DFT results

## C5H12Cl2N2Pd (P2_12_12_1), at 1.5 GPa
r²SCAN+rVV10 results
remark: doubtful
conduction-band effective mass: 4.59 m_e

## C3H6N10O3 (P1)
PBEsol+D3(BJ) results
remark: doubtful
conduction-band effective mass: 6.30 m_e

## C3H9In (P42/n), at 1.5 GPa
mTASK results
conduction-band effective mass: 1.32 m_e

## Sr2Ca4SeTe5 (C2/m), +2% uniaxial strain along [010]
PBEsol results
remark: doubtful
conduction-band effective mass: 0.35 m_e

## ordered Ga0.2Al0.8P0.2As0.8 (R3m), +1.12% shear strain between [1-100] and [11-20]
r2SCAN results
remark: doubtful
conduction-band effective mass: 0.34 m_e

## Au2CdSiSe3Te (Cm)
r2SCAN results
conduction-band effective mass: 0.14 m_e

## Rb2SeI6 (Fm-3m)
LDA results
conduction-band effective mass: 0.25 m_e

## C6H6N4O2 (P-1), +1.5% biaxial strain in the (001) plane
rVV10 results
remark: doubtful
conduction-band effective mass: 3.17 m_e

## ScHSSe (Cmc2_1), +2% biaxial strain in the (010) plane
HSE06+D3(BJ) results
conduction-band effective mass: 0.91 m_e

## ScPb2TaO6 (I4/m)
PBEsol results
conduction-band effective mass: 0.29 m_e

## ordered Ba0.25Sr0.75ZrO3 (P-42m)
PBEsol results
conduction-band effective mass: 0.68 m_e

## KClF6 (R-3m), -0.8% biaxial strain in the (11-20) plane
PBEsol results
remark: doubtful: two programs disagree under PBEsol
conduction-band effective mass: 1.84 m_e